| Crystal | Case | Functional | Remark | Result |
|---|---|---|---|---|
| uncovered (111) face of rhodium | C atom (in C2H6N; bonded to 3 H and N; one of 2 alike) of the adsorbed product of the step Hf(NMe2)4 → Hf(NMe2)3* + NMe2*, coverage 1.01 per nm² | RPBE ΔSCF on r2SCAN+rVV10 geometries | not checked against measurements; the product may have lower forms | core-level C 1s binding-energy shift (relative to C bonded to 3 H and N in gaseous Hf(NMe2)4, a mean over 8 such atoms, after adding the adsorbate-free surface's work function) -0.74 eV |
| tetragonal (P42/nmc) ZrO2 with Si on 3.12% of the cation sites and Ti on 3.12% of the cation sites | stress-free, one quasi-random Zr30SiTiO64 cell | r2SCAN+rVV10 | - | ECN of O 3.1; mean bond length around O 2.104 Å |
| cadmium(II) telluride | complex formed by substitutional chlorine on the tellurium site and substitutional phosphorus on the tellurium site (Cl_{Te}–P_{Te}), charge 0, Cs symmetry, local vibrational mode: the 4th highest of 4, mostly of atoms other than the defect's P and Cl | r²SCAN | may lie within the host's longitudinal optical band | fractional contribution to the mode kinetic energy from a Cd neighbour 2.47 Å away from the P of the defect 0.15; kinetic energy fraction of the mode localized on the larger contributor of the 2 Cd neighbors at 2.51 Å from the defect P 0.11; squared amplitude of the normalised mass-weighted eigenvector on a Cd atom 2.51 Å from the defect P, smaller of 2 such values 0.11; fractional contribution to the mode kinetic energy from a Cd neighbour 2.53 Å away from the P of the defect 0.09; squared amplitude of the normalized mass-weighted eigenvector on a nearby Te atom (larger value of 2 such atoms) 0.07; fractional contribution of a nearby tellurium atom to the kinetic energy of the mode (lesser of 2 such contributions) 0.07 |
| orthorhombic Hf₀.₅Zr₀.₅O₂ thin film between (111)-oriented TiN electrodes | added O atom (bonded to 6 Ti at 2.13 to 2.25 Å; 1.2 Å into the electrode from the electrode's outer plane that the polarization points towards) at O on N's site (1.2 Å into the electrode from the electrode's outer plane that the polarization points towards) in a stack | LAK ΔSCF on r2SCAN geometries | atoms' shifts narrowly missed their lab check; one small model of the interface; the stack's own moments are left out; the shift's zero is unsure by a few tenths of an eV; includes this model's interface dipole | O 1s XPS shift relative to the mean line of pristine orthorhombic-phase Hf₀.₅Zr₀.₅O₂, 3 to 5.5 Å from the metal 0.25 eV |